Computed values

In2Al3As2Sb3 (R3m)
functional: evGW@r²SCAN
remark: doubtful: the result may have an error that comes from the set-up or the analysis
computed smallest direct gap: 1.098 eV

Cd3ZnSe2Te2 (Amm2)
functional: DFT-r2SCAN
computed smallest direct gap: 0.906 eV